## clean m-ZrO2 (001) surface, etch step *OH + *OH → *O + H2O(g) (H2O forming from OH and a neighbouring OH; once the site has reacted with 2 HF), 1.07 nm² cell
r2SCAN+rVV10 results
remark: the surface is metastable, as it has a lower form
O-H distance at the transition state (a bond that the reaction forms): 0.97 Å
scissile O–H bond length in the transition structure: 2.29 Å
O-Zr distance at the TS (shorter of the two bonds cleaved): 2.27 Å
O···Zr distance in the TS, longer of the two bonds that break: 3.12 Å